Computed values

DFT-PBEsol gives Ir3PtAl4 (Pmmm) a formation enthalpy of -0.92 eV atom⁻¹.